First-principles data

A surface N atom (bonded to 2 Si, and to Hf of the adsorbate; 1.5 Å below the adsorbate-free surface's top heavy atom) beside the adsorbed product of the step N-H* + N-HfCl3* → (N)2HfCl2* + HCl (earlier: HfCl4 binds at N-H and loses Cl as HCl) on β-Si3N4(0001) with 6.0 NH2 and 6.0 NH per nm² (coverage 0.67 per nm²) was studied in r²SCAN+rVV10 (remark: the product may have lower forms), where its shortest N–Si bond equals 1.68 Å, its largest bonded N–Si distance equals 1.69 Å and its interatomic distance of the N-Hf bond (substrate to adsorbate) equals 2.06 Å.